Simulation summary

hybrid DFT (HSE06) predicts that Pb2O3 (P21/c) has a computed VBM–CBM gap of 2.1 eV.

DFT (r2SCAN) gives a neutral O_i center in In2BNP2 (P3m1, no. 156) (24-atom supercell) a density of electronic states g(E) within roughly 0.4 eV on either side of the Fermi level of 0.076 states/eV per atom.

DFT (PBEsol) gives a neutral C interstitial in BaCaMgZn (F-43m) (32-atom cell) a density of electronic states g(E) within roughly 0.4 eV on either side of the Fermi level of 0.811 states/eV per atom.

DFT (r2SCAN) predicts that a neutral Ba vacancy in Ba4GeP (P4/mmm) (24-atom cell, from the pure elements) has a formation energy of 1.1 eV.

PET-OMAD-S (machine-learned potential) predicts that In6N3PAs2 (P31m, no. 157) has a bulk modulus B of 79 GPa.

PET-OMAD-S (machine-learned potential) predicts that ordered Na0.75Li0.25BC (P-6m2, no. 187) has an atomic volume of 9 Å3/atom.

DFT (r2SCAN) predicts that CoFe4 (P-3m1, no. 164) has a density of electronic states g(E) within roughly 0.2 eV on either side of the Fermi level of 1.298 states/eV per atom.

DFT (r2SCAN) gives an Al_Ga center in GaFeHf4 (P4/mcc, no. 124) (1/4 substitution) a density of electronic states g(E) within roughly 0.4 eV on either side of the Fermi level of 0.957 states/eV per atom.

mBEEF predicts that a neutral V_Al center (site 2 of 2) in ordered Al2Zr0.5Ti0.5O5 (Amm2, no. 38) (48-atom supercell) (remark: doubtful) has a computed max. energy gap near E_F of 1.958 eV.

hybrid DFT (HSE06) gives an Au_Ag center in Zn3AgBa2 (Fmmm, no. 69) (1/4 substitution) a density of electronic states g(E) within roughly 0.4 eV on either side of the Fermi level of 0.610 states/eV per atom.

DFT (r2SCAN) gives the (10-11) surface of V6WO12 (R-3) (11.2 Å film) a surface energy per unit area of 1.3 J/m².

r2SCAN+rVV10 gives AuPt2Ca6 (P-31m, no. 162) (remark: doubtful: it includes the strain energy of another functional's geometry) an E_f of -0.6 eV/atom.

MACE-MPA-0 (machine-learned potential) gives a neutral Hg_i center in SnHgRbCs (Amm2, no. 38) (relative to the pure elements, supercell of 32 atoms) a formation energy of 0.2 eV.

DFT (r2SCAN) gives a Se_I center (next to 3 K, 2 Na and 1 Tl) in TlNaK2I4 (P2/m, no. 10) (1/16 substitution) a net magnetic moment of the simulation cell (spin only) of 1 Bohr magnetons and a maximum site-projected spin moment of 0.373 Bohr magnetons.

DFT (r2SCAN) predicts that a Ga_Al center in AlFe4W (F-43m, no. 216) (1/4 substitution) has a substitution energy of 0.6 eV.

SCAN gives the (11-20) surface plane of BeNaP (P-6m2, no. 187) (slab thickness = 9.1 Å) a computed smallest valence-to-conduction band gap at the same k-point of 1.562 eV.

DFT (r2SCAN) predicts that a neutral Zr vacancy (7-fold site) in Zr5Pb3Te (P63/mcm) (36-atom cell) has a density of electronic states g(E) within roughly 0.4 eV on either side of the Fermi level of 0.512 states/eV per atom.

B3LYP predicts that a Nb_V center in V2CaO5 (Pmmn, no. 59) (25% Nb doping) (remark: not the ground state; doubtful: the moment doesn't fit the electron count, so bands are partly filled on this k-mesh) has a computed max. energy gap near E_F of 1.473 eV, a computed HOMO-LUMO gap of 0.000 eV, a net magnetic moment of the simulation cell (spin only) of 3.001 Bohr magnetons and a maximum site-projected spin moment of 1.205 Bohr magnetons.

hybrid DFT (HSE06) gives the (100) surface plane of HgCd2Se2Te (Imm2, no. 44) (slab thickness = 11.0 Å) a mean NN distance of 2.658 Å, a film thickness t from the outermost nuclear positions of 9.516 Å and a shortest interatomic distance of 2.599 Å.

hybrid DFT (HSE06) gives an As_Se center (site 1 of 2) in a sheet of In2SSe2 (1/8 substitution) (remark: doubtful) an ionization energy of 6.1 eV.

HSE12 predicts that Y6GeP2Se3 (P-1, no. 2) has a density of electronic states g(E) within roughly 0.4 eV on either side of the Fermi level of 0.235 states/eV per atom.

DFT (r2SCAN) gives a Ga_Sn center (site 2 of 2) in Sn2Ru2LaCa (P4mm, no. 99) (1/8 substitution) a substitution energy of 0.1 eV.

MACE-MPA-0 (machine-learned potential) gives Ti4CO3 (Pm-3m, no. 221) an atomic volume of 10 Å3/atom.

mBEEF gives a Cl_O center in MnBaCO3F2 (P6_3/m, no. 176) (1/18 substitution) a computed max. energy gap near E_F of 2.245 eV and a computed HOMO-LUMO gap of 2.245 eV.